Calculated properties

monoclinic Rb2 Se5 (C2/m, no. 12); PET-OMat-S+D3(BJ) (machine-learned potential) (remark: without LO-TO splitting); ω_max(Γ) 238 cm^-1
tetragonal Rh3 W2 Zn1 (P4/mmm, no. 123); PET-MAD-S 1.6 (machine-learned potential) (remark: without LO-TO splitting); ω_max(Γ) 235 cm^-1
hexagonal Cu3 Si2 Sr1 (P6_3/mmc, no. 194); DFT-PBEsol (remark: without LO-TO splitting); ω_max(Γ) 318 cm^-1
monoclinic Ag2 Pd5 (C2/c, no. 15); PET-OMat-S (machine-learned potential) (remark: without LO-TO splitting); ω_max(Γ) 196 cm^-1